Calculated properties

SevenNet-0 (machine-learned potential) run on Mg7S3Te4 [R3m] finished: lowest zone-centre optic mode frequency (negative when imaginary) = 24.55 cm^-1
HSE06+D3 run on COS [R3m, rhombohedral], at a pressure of 4.5 GPa finished: lowest zone-centre optic mode frequency (negative when imaginary) = 159.2 cm^-1
PET-OMat-S (machine-learned potential) run on Al3Ba3Ge2SiZn6 [C2, monoclinic] finished: lowest zone-centre optic mode frequency (negative when imaginary) = 62.33 cm^-1
PBEsol run on Cr4Mg2CAs [P-3m1] finished: lowest zone-centre optic mode frequency (negative when imaginary) = 63.06 cm^-1
MACE-MPA-0 (machine-learned potential) run on GaMg4Pt2Sn [P-6m2, hexagonal] finished: lowest zone-centre optic mode frequency (negative when imaginary) = 53.59 cm^-1
HSE06 run on YPt2B2C [I4/mmm] finished: lowest zone-centre optic mode frequency (negative when imaginary) = 64.19 cm^-1
rVV10 run on MoSeTe [C2/m, monoclinic] finished: lowest zone-centre optic mode frequency (negative when imaginary) = -183.0 cm^-1
PET-OMat-S (machine-learned potential) run on ordered Sr2.5Ca0.5Hg2 [P4/mmm, tetragonal] finished: lowest zone-centre optic mode frequency (negative when imaginary) = 21.10 cm^-1
r2SCAN run on MnNbPd6 [P4/mmm, tetragonal] finished: lowest zone-centre optic mode frequency (negative when imaginary) = 85.14 cm^-1
BLYP run on AsFSe [P63mc, hexagonal] (remark: doubtful: it relaxed to a cell whose proportions differ from the given one's by over 8%) finished: lowest zone-centre optic mode frequency (negative when imaginary) = -32.66 cm^-1, ⟨ε∞⟩ = 6.818, directionally averaged long-wavelength refractive index = 2.611
SevenNet-0 (machine-learned potential) run on Ge2IrNiSc [I-4m2, tetragonal] finished: lowest zone-centre optic mode frequency (negative when imaginary) = -31.45 cm^-1
LDA run on Cs2H6LiMn [P-3m1, trigonal] finished: lowest zone-centre optic mode frequency (negative when imaginary) = 47.27 cm^-1
PBEsol run on Bi2O6ScTi [R3, rhombohedral] finished: lowest zone-centre optic mode frequency (negative when imaginary) = 78.66 cm^-1
PBEsol run on LiBrF6 [R-3m] finished: lowest zone-centre optic mode frequency (negative when imaginary) = -111.2 cm^-1, ⟨ε∞⟩ = 2.144, directionally averaged long-wavelength refractive index = 1.464, birefringence (ne − no) = 0.091
r2SCAN+D3(BJ) run on C4H6I2N2Zn [Cmcm, orthorhombic], at a pressure of 0.5 GPa finished: lowest zone-centre optic mode frequency (negative when imaginary) = -176.7 cm^-1
PBEsol run on H6MnNaTl [F-43m, cubic] (remark: not the ground state) finished: lowest zone-centre optic mode frequency (negative when imaginary) = -215.0 cm^-1
PET-OMat-S (machine-learned potential) run on Ca3HgO [Pm-3m, cubic] finished: lowest zone-centre optic mode frequency (negative when imaginary) = 68.59 cm^-1
HSE06 run on CaNiO [P42/mmc] finished: lowest zone-centre optic mode frequency (negative when imaginary) = 87.49 cm^-1
PET-OMAD-S+D3(BJ) (machine-learned potential) run on Al4AsInN4 [I-4, tetragonal] finished: lowest zone-centre optic mode frequency (negative when imaginary) = 144.2 cm^-1
MACE-MPA-0 (machine-learned potential) run on NiRu2W [P4/mmm, tetragonal] finished: lowest zone-centre optic mode frequency (negative when imaginary) = 117.9 cm^-1
rVV10 run on C5H12Te4 [I-4, tetragonal] finished: lowest zone-centre optic mode frequency (negative when imaginary) = 33.45 cm^-1
HSE06 run on V4W [I4/m] finished: lowest zone-centre optic mode frequency (negative when imaginary) = 167.4 cm^-1
MACE-MPA-0 (machine-learned potential) run on Ge3MnS2Te2 [R-3m, rhombohedral] finished: lowest zone-centre optic mode frequency (negative when imaginary) = -46.16 cm^-1
SevenNet-0 (machine-learned potential) run on AlIn6PSb6 [Imm2, orthorhombic] finished: lowest zone-centre optic mode frequency (negative when imaginary) = 26.41 cm^-1
r2SCAN run on AuCu2Pd6Sn3 [Pmmm, orthorhombic], -2.25% equibiaxial strain in (010) finished: lowest zone-centre optic mode frequency (negative when imaginary) = 53.51 cm^-1
PET-OMat-S (machine-learned potential) run on Cd4N2Se [Cmcm, orthorhombic] finished: lowest zone-centre optic mode frequency (negative when imaginary) = -106.5 cm^-1
SevenNet-0 (machine-learned potential) run on Co4MnNi [P2/m, monoclinic] finished: lowest zone-centre optic mode frequency (negative when imaginary) = 95.06 cm^-1
PET-OMat-S (machine-learned potential) run on Pd3Se4 [Fd-3m, cubic] finished: lowest zone-centre optic mode frequency (negative when imaginary) = 74.55 cm^-1
SevenNet-l3i5+D3(BJ) (machine-learned potential) run on ordered HgS0.25Te0.75 [P-43m, cubic] finished: lowest zone-centre optic mode frequency (negative when imaginary) = -25.95 cm^-1
EAM (force field) run on Co4Cu3Ni [R-3m, rhombohedral] finished: lowest zone-centre optic mode frequency (negative when imaginary) = 122.1 cm^-1
PET-OMat-S (machine-learned potential) run on Al3CoRh2 [P4/mmm, tetragonal] finished: lowest zone-centre optic mode frequency (negative when imaginary) = 118.2 cm^-1
SG4 run on CdMgSeTe [R3m] finished: lowest zone-centre optic mode frequency (negative when imaginary) = 36.06 cm^-1